Computed values

With TPSS, we obtain for Ag2GePbTe4 (Ama2, no. 40) (biaxial ε∥ = -2.4%, (001) plane) a hole eff. mass (directional harmonic avg.) of 0.201 m_0, a strain energy per atom of 4.300 meV atom⁻¹ and an average in-plane stress (σxx + σyy)/2 (tensile > 0) of -0.860 GPa.